Simulation summary

With DFT-r2SCAN, we obtain for the (01-12) facet of intermetallic LaIr3 (R-3m) a work function of 4.02 eV.